Computed values

hybrid DFT (HSE06) predicts that monoclinic CoFe2Pt3 in P2/m has a DOS within ~0.2 eV of E_F of 0.375 states/eV per atom, a spin polarisation of the electronic states near the Fermi level of -45.13 % and a largest local spin magnetic moment μ_spin of 3.552 Bohr magnetons.
hybrid DFT (HSE06) predicts that a neutral indium-on-phosphorus antisite (next to 4 In) in monoclinic AlAs5In6P2 in Cm (42 atoms per supercell) (remark: doubtful: the moment doesn't fit the electron count, so bands are partly filled on this k-mesh) has a theoretical energy separation between the highest filled and lowest empty states of 0.000 eV, a net spin magnetization integrated over the cell of 1 Bohr magnetons and a largest local spin magnetic moment μ_spin of 0.126 Bohr magnetons.